DFT results

Formula, Symmetry, Case, Method, Result
orthorhombic bismuth tantalate, -, "(101)-oriented surface, outermost layer Bi, subsurface O", r²SCAN, "shift of the outer Bi atoms toward the vacuum, relative to the slab midplane -0.14 angstrom"
α-quartz silicon dioxide, P3_221, As_Si defect, HSE, "ZPL (h⁺ capture at q = 0) 4.30 eV; dFC (hole capture, initial charge state 0) 2.64 eV; average phonon energy ⟨ħω⟩ for hole trapping at a defect of charge 0 67 meV; S (Huang–Rhys, lower bound) for h⁺ capture at q = 0 39.6; classical barrier ΔEb for non-radiative hole capture in the 0 charge state 0.26 eV; peak photon energy emitted if hole capture by the 0 charge state is radiative 1.67 eV"